Ga2Al2S2Te3Se in P1 by DFT (r2SCAN) -> ρ 4.248 g/cm^3, average distance from each atom to its closest neighbor 2.363 Å, a-axis length 6.910 Å, lattice constant b 6.961 Å, cell parameter along the c axis 7.036 Å, average nearest-neighbor distance around Se (CN = 3) 2.470 Å
Sr₇CaNi₄ in No. 1 by DFT (r2SCAN) -> ρ 3.385 g/cm^3, average distance from each atom to its closest neighbor 2.742 Å, a-axis length 7.942 Å, lattice constant b 7.943 Å, cell parameter along the c axis 8.168 Å, average nearest-neighbor distance around Ca (CN = 3) 2.946 Å
MnFePtNi₉ in No. 38 by DFT (r2SCAN) -> ρ 10.17 g/cm^3, average distance from each atom to its closest neighbor 2.482 Å, a-axis length 3.554 Å, lattice constant b 5.052 Å, cell parameter along the c axis 15.17 Å, average nearest-neighbor distance around Fe (CN = 12) 2.498 Å
Ba₄Pd₄Li₃AgZn₄ in No. 160 by DFT (r2SCAN) -> ρ 5.764 g/cm^3, average distance from each atom to its closest neighbor 2.740 Å, a-axis length 9.009 Å, cell parameter along the c axis 16.79 Å, average nearest-neighbor distance around Ag (CN = 6) 2.758 Å, average nearest-neighbor distance around Li (CN = 6) 2.675 Å